Calculations on orthorhombic GdYPt2Ga4 [Amm2] with r²SCAN yield a g(EF) of 0.35 per eV per atom.